First-principles data

r2SCAN+SOC predicts that a neutral In-on-Ti antisite (next to 2 In and 10 Ti) in Ti5In (P-62m) (36-atom cell) has a density of electronic states g(E) within roughly 0.4 eV on either side of the Fermi level of 1.011 states/eV per atom.

vdW-DF-C09 gives trigonal Hf2ScBa3O9 (P-3m1, trigonal) a density of electronic states g(E) within roughly 0.4 eV on either side of the Fermi level of 0.585 states/eV per atom.